First-principles data

## SrNi2Si in Pmmn, neutral vacant Ni site, 32-atom cell, from the pure elements
WC results
remark: doubtful: it includes the strain energy of another functional's geometry
ΔE_f: 1.27 eV

## Si3Ge2Sn in I-4m2, neutral Si vacancy (next to 2 Ge and 2 Si), 30-atom cell, from the pure elements
LAK results
remark: doubtful: it includes the strain energy of another functional's geometry
ΔE_f: 0.80 eV

## potassium metatantalate in Cmmm, neutral vacant O site (site 3 of 3), 30-atom cell, from the pure elements
MACE-MPA-0+D3(BJ) (machine-learned potential) results
ΔE_f: 5.99 eV

## Cd4Zn3S6Se in R3m, neutral vacant S site (site 6 of 6), 42-atom cell, from the pure elements
HSE06 results
ΔE_f: 2.93 eV

## In3GaAlSb5 in Imm2, neutral In vacancy (site 2 of 3), 30-atom cell, from the pure elements
HSE06 results
remark: doubtful: it includes the strain energy of another functional's geometry
ΔE_f: 3.30 eV

## CuSn2GaO4 in C2/m, neutral Cu-on-Sn antisite, 32-atom cell, from the pure elements
HSE06 results
remark: doubtful: it includes the strain energy of another functional's geometry
ΔE_f: 1.42 eV

## MgCd2Sn2Se5 in Cm, neutral vacant Sn site (site 2 of 2), 30-atom cell, from the pure elements
r2SCAN results
ΔE_f: 0.39 eV

## Pb2ZrTiO6 in Cm, neutral Pb vacancy (5-fold site), 40-atom cell, from the pure elements
MS2 results
remark: doubtful: it includes the strain energy of another functional's geometry
ΔE_f: 4.23 eV

## W5Mo3 in R32, neutral N interstitial defect, 32-atom cell, W-rich
MACE-MPA-0 (machine-learned potential) results
ΔE_f: 0.14 eV

## CdHg2Zn3Te6 in Cm, neutral vacant Hg site (site 2 of 2), 36-atom cell, from the pure elements
HSE06 results
remark: doubtful: it includes the strain energy of another functional's geometry
ΔE_f: 2.54 eV

## BaThP2O8 in C2/c, neutral vacant O site (site 3 of 4), 48-atom cell, from the pure elements
optB86b-vdW results
remark: doubtful: it includes the strain energy of another functional's geometry
ΔE_f: 4.88 eV

## CdIn4Sb4Se in Cm, neutral Ar interstitial defect, 30-atom cell, from the pure elements
r2SCAN results
remark: doubtful: it includes the strain energy of another functional's geometry
ΔE_f: 1.77 eV